Computed values

We ran r²SCAN on orthorhombic perovskite OsCaO3 and found that its d ln M/d ln V is 0.38 and its bulk modulus is 197 GPa.